DFT-LDA gives a bismuth dopant on a silicon site in trigonal Si2Ti (P3212, No. 153) (1 in 18) a DOS within ~0.4 eV of EF of 0.406 states/eV per atom.

rev-vdW-DF2 predicts that triclinic ordered Cd0.375Hg0.625O (P1, No. 1) has a volume per atom of 15 Å3/atom.

DFT (PBEsol) gives monoclinic AlPd2S3 (Cm, No. 8) a reflectance (589 nm) of 46.08 %, a refractive index n (λ = 589 nm) of 2.609, an extinction coefficient κ (λ = 589 nm) of 2.515, a refractive index n (λ = 193 nm) of 2.282 and an extinction coefficient κ (λ = 193 nm) of 1.681.

PET-OMat-S (machine-learned potential) predicts that orthorhombic Al5Co6Ge (Cmmm, No. 65) has a lowest zone-centre optic mode frequency (negative when imaginary) of 142.3 cm-1.

r2SCAN meta-GGA predicts that neutral gallium on the palladium site in cubic Ga2PdRu (Fm-3m, No. 225) (32-atom cell) has a DOS within ~0.4 eV of EF of 0.464 states/eV per atom.

mBEEF predicts that a neutral In vacancy (site 3 of 8) in In8Te3Se4S (P3m1) (48-atom cell) (remark: doubtful: the moment doesn't fit the electron count, so bands are partly filled on this k-mesh) has a net μ_spin per cell of 0.556 Bohr magnetons and a largest local spin magnetic moment μ_spin of 0.044 Bohr magnetons.

BLYP predicts that Cr3Si-type NiV3 has a DOS within ~0.4 eV of EF of 1.386 states/eV per atom.

HISS gives a (100)-oriented orthorhombic ordered In0.4Ga0.6As0.4Sb0.6 surface (Imm2, No. 44) (4.3 Å film) a valence band maximum below the vacuum level of 5.3 eV.

r2SCAN meta-GGA predicts that a (100)-oriented monoclinic SScSe surface (P21, No. 4) (14.7 Å film) (remark: doubtful: the cells may differ in a second way, such as a distortion that only some of them made, so their differences needn't come from the stated change) has a computed bandgap of 0.9 eV.

HSE06 hybrid DFT predicts that a tin dopant on a gallium site (site 2 of 3) in orthorhombic Al3CuGa4La2 (C222, No. 21) (1 in 12) has a ΔE_sub of 0.9 eV.

r2SCAN meta-GGA gives a (110)-oriented tetragonal Co4FeMn5 surface (P4/mmm, No. 123) (4.0 Å film) a work function Φ of 3.9 eV.

DFT-LDA gives a two-dimensional (2D) nanosheet of monoclinic CrISe (P21/m, No. 11) (1 layer) (remark: doubtful: it includes the strain energy of another functional's geometry) a formation energy of -0.5 eV per atom.

r2SCAN meta-GGA predicts that rhombohedral KS2Sc (R-3m, No. 166) has a formation energy of -2.1 eV per atom.

r2SCAN meta-GGA predicts that a (001)-oriented tetragonal FePt2 surface (I4/mmm, No. 139) (5.7 Å film) has a magnetic moment of 1.4 μ_B/atom.

PET-OMat-S (machine-learned potential) gives a (100)-oriented tetragonal AgMgSr surface (P4/nmm, No. 129) (9.1 Å film) a surface energy of 0.5 J/m^2.

DFT (PBEsol) gives Ti6BP2 (P-62m) an incompressibility of 175 GPa.

HISS gives the (100) surface of Rb2CuAuCl2Br4 (I4/mmm) (7.4 Å film) a computed Eg (direct) of 1.994 eV.

optB88-vdW gives a (100)-oriented tetragonal HfO2 surface (P42/nmc, No. 137) (5.3 Å film) (remark: doubtful: it includes the strain energy of another functional's geometry) a surface energy of 2.1 J/m^2.

DFT (PBEsol) predicts that a (100)-oriented tetragonal Hf5RhSb2 surface (I4/mcm, No. 140) (10.9 Å film) has a surface energy of 1.5 J/m^2.

DFT (PBEsol) gives an aluminum dopant on a tin site in a sheet of S2Se2SnZr (under -0.5% of biaxial strain in its plane, 16.7% Al) a DOS within ~0.4 eV of EF of 0.231 states/eV per atom.

r2SCAN meta-GGA gives tetragonal Pt2Sn (I4/mmm, No. 139) a volume per atom of 19 Å3/atom.

HSE06 hybrid DFT gives a cobalt dopant on an indium site in chalcopyrite AgInS2 (I-42d, No. 122) (1 in 8) (remark: doubtful) a computed width of the largest electronic gap close to EF of 0.661 eV. Experimentally, undoped AgInS2 (chalcopyrite, I-42d) has a band gap of 1.87 eV (300 K).

r²SCAN+D3(BJ) predicts that a two-dimensional (2D) nanosheet of trigonal ordered GaTe0.5S0.5 (P-3m1, No. 164) (1 layer) has a reciprocal of the direction-averaged inverse hole effective mass of 0.187 mₑ.

r²SCAN+D3(BJ) predicts that a (100)-oriented tetragonal Ag2CuSe4Sn surface (I-42m, No. 121) (14.2 Å film) has a surface energy of 0.7 J/m^2.